Calculated properties

formula	system	method	remark	result
organosilicate glass (SiCOH) with 25% of the bridging O atoms replaced by CH2 (Si32C16O48H32 supercell)	reaction Si-C + HBr → Si-Br + H-C of one molecule with one Si-C bond, at one 1.87 Å Si–C linkage selected for a low-energy saddle point, target Si bonded to 2 O and 2 C, leaving C to 2 H and 2 Si, with Si–C–X angles of 109°, 110° and 111°	r²SCAN+rVV10	the glass is a bond-switching model; the highest of 2 saddles	computed HOMO–LUMO gap of the transition-state cell at Γ 3.02 eV
GeS2 in the amorphous state	reaction Ge-S + NH3 → Ge-NH2 + H-S of one molecule with one Ge-S bond, a single typical 2.22 Å bond between the attacked Ge (bound to 4 S) and the leaving S (bound to 2 Ge, bond angle 100°)	PBE0-D3(BJ) on r²SCAN+rVV10 geometries	a learned potential made the glass	computed electronic gap of the cell at k = 0 before the gas molecule enters 2.79 eV; computed supercell band gap at Γ with the unreacted molecule nearby 2.71 eV; computed HOMO–LUMO gap of the product cell at Γ 2.72 eV
Si2N2O in the amorphous state	reaction Si-O + H2S → Si-SH + H-O of one molecule with one Si-O bond, one bond selected for low ETS, r = 1.63 Å, θ(Si–O–Si) = 122°, nearest neighbors of attacked Si: 3 O and 1 N, of leaving O: 2 Si	PBE0-D3(BJ) on r²SCAN+rVV10 geometries	a learned potential made the glass; the attacked bond doesn't fully break	computed HOMO–LUMO gap of the transition-state cell at Γ 5.96 eV; computed HOMO–LUMO gap of the product cell at Γ 5.83 eV
low-density SiO2 glass	reaction Si-O + HCl → Si-Cl + H-O of one molecule with one Si-O bond, a single typical 1.62 Å bond between the attacked Si (bound to 4 O) and the leaving O (bound to 2 Si, bond angle 129°)	PBE0-D3(BJ) on r²SCAN+rVV10 geometries	the glass is a bond-switching model	computed electronic gap of the cell at k = 0 before the gas molecule enters 8.21 eV; computed supercell band gap at Γ with the unreacted molecule nearby 7.83 eV; computed HOMO–LUMO gap of the transition-state cell at Γ 6.65 eV; computed HOMO–LUMO gap of the product cell at Γ 7.90 eV